DFT results

Crystal & Case & Theory & Remark & Fermi contact contribution to the ⁵¹V hyperfine coupling [MHz] & Dipolar ⁵¹V hyperfine coupling T (A∥ = a$_{iso}$ + 2T) [MHz] \\
\hline
4H-silicon carbide & complex formed by a F interstitial and vanadium replacing Si, 4H polytype, charge +1, spin 1/2, on the quasi-cubic site of Si, about C1 symmetry, nucleus: V with 1 F at 1.85 Å, 4 C at 1.91 to 2.14 Å and 3 Si at 2.52 to 2.57 Å, part of the defect and with the most spin & PBEsol on HSE06 geometries & transition-metal guests' couplings missed their lab check; the orbital term is left out, and may be large & -89.2 & -73.9 \\